| crystal | case | functional | remark | core-level O 1s binding-energy shift (relative to its element's mean in the defect-free film) [eV] |
|---|---|---|---|---|
| amorphous InGaZnO4 | O atom (neighbours Ga at 1.89 Å (which has 4 O), In at 2.05 Å (5 O), In at 2.22 Å (5 O); 1.94 Å from the defect) at an O vacancy holding one H (charge -1; as H on metal; the missing O was bonded to 2 In and 1 Ga; nearest metals Ga at 2.1 Å, Ga at 2.3 Å, In at 2.6 Å, In at 2.8 Å and In at 3.5 Å) | LAK ΔSCF on r2SCAN geometries | not checked against measurements; a learned potential made the glass; it may ionize in a larger cell; metals trap two of the electrons, and in HSE06 such forms are almost never as stable as charge +1; without the cell's charged background, about 0.2 eV higher per unit of positive charge | -0.06 |